Computed values

hybrid DFT (HSE06) run on Pb3Se2Te (C2/c) (remark: doubtful: it includes the strain energy of another functional's geometry) finished: energy relative to the C2/m order = 3.318 meV/atom
MACE-MPA-0 (machine-learned potential) run on WMo3N4 (P2/m) finished: energy relative to the C2/m order = -1.800 meV/atom
DFT (r2SCAN) run on Hf2CN (C2/m), P-3m1 order (remark: doubtful: it includes the strain energy of another functional's geometry) finished: energy relative to the C2/m order = 1.871 meV/atom
MACE-MPA-0 (machine-learned potential) run on MgZnO2 (P4/mmm) finished: energy relative to the C2/m order = -3.196 meV/atom
PET-MAD-S 1.6 (machine-learned potential) run on HfZrN2 (Pmma) finished: energy relative to the C2/m order = 3.468 meV/atom
DFT-PBE run on SnIn (P4/mmm) (remark: doubtful: it includes the strain energy of another functional's geometry) finished: energy relative to the C2/m order = 5.704 meV/atom
SevenNet-0 (machine-learned potential) run on HfTiN2 (C2/m), R-3m order finished: energy relative to the C2/m order = 13.39 meV/atom
PBE0 run on Pb2SeTe (C2/m), R-3m order (remark: doubtful: it includes the strain energy of another functional's geometry) finished: energy relative to the C2/m order = -10.82 meV/atom